With GGA-PBEsol, we obtain for YSc$_{2}$N$_{3}$ (P$\bar{3}$m1) a volume of 12.2 Å³/atom.
Calculations on ordered Cd$_{0.2}$Hg$_{0.2}$Zn$_{0.6}$S (R3m) with GGA-PBEsol yield a volume of 21.5 Å³/atom.
With LDA, we obtain for NbZr$_{2}$Hf$_{2}$N$_{5}$ (Cm) a density of states within about 0.2 eV of the Fermi level of 0.259 states/eV per atom.
With PET-OMat-S (machine-learned potential), we obtain for RuCo (P4/mmm) a volume of 12.2 Å³/atom.
With GGA-PBE, we obtain for ordered Ge$_{0.5}$Si$_{0.5}$C (P6$_{3}$mc) a density of 4.571 g/cm³, a mean distance to the nearest neighbour of 1.915 Å, a lattice constant a of 3.173 Å, a lattice constant c of 10.39 Å and a mean distance from the Ge site to its 4 nearest neighbours of 1.974 Å.
Calculations on WHfO$_{5}$ (Pmn2$_{1}$) (-1% uniaxial strain parallel to [001]) with PET-OMAD-S (machine-learned potential) yield a volume of 14.1 Å³/atom.
Calculations on Rh$_{3}$Cr (Pm$\bar{3}$m) with GGA-PBEsol yield a density of 11.46 g/cm³, a mean distance to the nearest neighbour of 2.644 Å, a lattice constant a of 3.739 Å and a mean distance from the Cr site to its 12 nearest neighbours of 2.644 Å.
With r²SCAN, we obtain for CuCs$_{3}$S (P6$_{3}$/mmc) a mean electron mass of 0.60 m_e.